First-principles data

When SO2 (space group P1) is calculated with r²SCAN+D3(BJ), the theoretical band gap is 2.94 eV.